Calculated properties

* Ti5Ru (C2/m), (011) surface: r2SCAN workfunction 3.4 eV
* ordered Ga0.5Al1.5O3 (R3, #146): r2SCAN+U, for one domain at 0 K absolute value of the piezoelectric charge constant d_33 along the c axis 0.8 pC/N
* LiCaAs (Pnma, #62), (100)-oriented surface: r2SCAN+rVV10 surface energy per unit area 1.0 J/m²
* Sr2H2Te (P-3m1, #164): optB86b-vdW mass per unit volume 4.07 g/cm^3, energy relative to the most stable decomposition products 86 meV/atom